The (110) surface of K2MnHgCl6 (P-1) (10.8 Å film) was studied in HSE06 (remark: not the ground state), where its E_vac − E_VBM equals 7.18 eV. A neutral Se vacancy (next to 1 Sn and 2 Ta) in TaSn3S4Se4 (P2/m) (24-atom cell, from the pure elements) was studied in LDA (remark: doubtful: it includes the strain energy of another functional's geometry), where its defect formation enthalpy ΔHf equals 1.74 eV. Within LDA, the point defect P_Ge (site 1 of 2) in Ge3Si5 (I-42m) (substituted fraction x = 1/12) (remark: doubtful: it includes the strain energy of another functional's geometry) is found to have a substitution energy of 0.18 eV. Within PBEsol, the point defect Se_P (9-fold site) in Mn3Ru3ZnP4 (P-6m2) (substituted fraction x = 1/12) is found to have a substitution energy of 1.88 eV. Within HSE06, a neutral Cu vacancy in Ca3Ni6Cu2Al (C2/m) (36-atom cell) is found to have an electronic DOS in a window of about ±0.4 eV centered on the Fermi energy of 0.355 states/eV per atom. InGaSb2Se2Te4 (Pm) was studied in rev-vdW-DF2, where its calculated energy gap equals 0.00 eV. Within rVV10, a two-dimensional (2D) nanosheet of ZrMoSe4 (Cm) (layer count 1) is found to have an electron affinity χ of 5.61 eV. Within PET-OMAD-S (machine-learned potential), the point defect Pb_Zr in Zr3O (R-3c) (substituted fraction x = 1/24) is found to have a substitution energy of 0.90 eV. A (100) slab of Mg2ScSn3 (~9 Å slab cut parallel to {110} of the tetragonal parent structure, with In occupying the outermost Mg sites) was studied in LDA, where its E_vac − EF equals 4.23 eV. A two-dimensional (2D) nanosheet of SbBO3 (P-1) (layer count 1) was studied in r2SCAN+D3(BJ), where its electron affinity χ equals 2.34 eV. Within PBEsol, the point defect C_O (6-fold site) in Ba3SrTa2O9 (P-3m1) (11.1% C substitution) (remark: doubtful: differences from other cells or methods may come from unequal k-meshes, smearings or other settings) is found to have a maximum local spin moment of 1.154 μ_B. Within DD-r2SCANH, a neutral Ba interstitial in Ba2CdSe2F2 (P-4m2) (28-atom cell) (remark: doubtful) is found to have a calculated width of the largest electronic gap close to EF of 2.198 eV. Within MS1, the point defect He_i× in CrAl7 (Fm-3m) (32-atom host supercell) (remark: doubtful) is found to have an electronic DOS in a window of about ±0.4 eV centered on the Fermi energy of 0.386 states/eV per atom, a spin polarization near the Fermi level of 0.04 %, a net spin magnetic moment per cell of 7.927 μ_B and a maximum local spin moment of 3.240 μ_B. Within r2SCAN+D3(BJ), the point defect I_Te in W4SSe6Te (P3m1) (substituted fraction x = 1/4) is found to have a substitution energy of 1.16 eV. Ti substituting for Ga in chalcopyrite CuGaS2 (I-42d) (10% Ti) was studied in HSE06, where its calculated width of the largest electronic gap close to EF equals 2.158 eV, its calculated energy gap between occupied and unoccupied states equals 2.158 eV, its net spin magnetic moment per cell equals 1 μ_B and its maximum local spin moment equals 0.832 μ_B. Measurements on undoped CuGaS2 (chalcopyrite, I-42d) find a band gap of 2.5 eV (298 K, direct). Within r2SCAN+D3(BJ), a (1 0 0) slab of BeZnS2 (Pna2_1) (film thickness 15.5 Å) is found to have an E_vac − E_VBM of 6.44 eV. Within r2SCAN, the point defect Al_Sn in BaAg2SnSe3Te (P1) (substituted fraction x = 1/4) is found to have a cell length a of 6.707 Å, a unit-cell edge length b of 6.667 Å, a c of 6.834 Å, an average distance from the dopant site to its 4 nearest neighbors of 2.456 Å and a lattice volume change on a per-atom basis of -2.814 %. A (1 0 1) slab of TaCo8 (I4/mmm) (film thickness 9.6 Å) was studied in r2SCAN, where its calculated energy gap equals 0.00 eV. Within r2SCAN, the (110) surface of KTlCl2 (Fm-3m) (10.6 Å film) is found to have a surface energy γ of 0.20 J/m². Within LDA, the point defect V_Ba× in Ba2LuBiO6 (C2/m) (30-atom host supercell) is found to have a net spin magnetic moment per cell of 1.999 μ_B and a maximum local spin moment of 0.149 μ_B. The point defect Zn_In in Ti4InSnC2 (P-6m2) (substituted fraction x = 1/4) was studied in PBEsol (remark: doubtful), where its substitution energy equals 0.49 eV. Within SOGGA, a (100) film of BaZn2Sb2 (about 13 Å thick (on the ordered crystal's own axes)) is found to have an E_vac − EF of 3.67 eV. Within HISS, a (11-20) slab of KNaPH (P3m1) (film thickness 7.4 Å) (remark: doubtful: it includes the strain energy of another functional's geometry) is found to have a surface energy γ of 0.37 J/m². Within r2SCAN, the point defect Sb_i× in LiCaSb (Pnma) (24-atom host supercell) is found to have a largest displacement magnitude among host-lattice atoms of 1.692 Å.